Within r2SCAN+SOC, the (001) surface of Ti6AuGa5 (space group Immm) (17.7 Å film) is found to have an average DOS within approximately ±0.2 eV of the Fermi level of 0.847 states/eV per atom.
ScAlGe (space group C2/m, no. 12) was studied in DFT-LDA, where its average DOS within approximately ±0.2 eV of the Fermi level equals 0.416 states/eV per atom.
Within N12, HfTi2Si2 (space group P4/mbm, no. 127) is found to have an average DOS within approximately ±0.2 eV of the Fermi level of 0.805 states/eV per atom.
a (1 0 0)-oriented BaZn3Ga surface (space group I4mm, no. 107) (9.0 Å slab) was studied in r²SCAN (remark: doubtful), where its average DOS within approximately ±0.2 eV of the Fermi level equals 0.563 states/eV per atom.
a (1 0 0)-oriented CrB-type scandium monosilicide surface (9.9 Å slab) was studied in DFT-LDA, where its average DOS within approximately ±0.2 eV of the Fermi level equals 0.849 states/eV per atom.
Within r2SCAN+D3(BJ), a 2D slab of tantalum ditelluride (space group P-6m2, no. 187) (2 monolayers) is found to have an average DOS within approximately ±0.2 eV of the Fermi level of 0.855 states/eV per atom.
a (1 0 1)-oriented RuNi2Al3 surface (space group P4/mmm, no. 123) (11.2 Å slab) was studied in BLYP, where its average DOS within approximately ±0.2 eV of the Fermi level equals 0.548 states/eV per atom.
Within HISS+SOC, a (10-10)-oriented slab of Pd2AuCuSn4 (approximately 11 Å thick, with Pb on the outermost Sn sites) is found to have an average DOS within approximately ±0.2 eV of the Fermi level of 0.395 states/eV per atom.